Simulation summary

An O atom (neighbours Ga at 1.83 Å (which has 4 O), Zn at 1.98 Å (4 O), In at 2.18 Å (3 O); 3.72 Å from the defect) at an O vacancy (charge 0; the missing O was bonded to 3 In; nearest metals In at 1.9 Å, In at 2.0 Å, In at 3.0 Å, Zn at 3.3 Å and In at 3.6 Å) in InGaZnO4 in a low-density amorphous state at 4.75 g/cm³ was studied in LAK on r2SCAN geometries (remark: such values missed their lab check; a learned potential made the glass), where its C_Q (e²qQ/h) of ¹⁷O equals 5.13 MHz and its asymmetry parameter of the nuclear quadrupole interaction equals 0.42.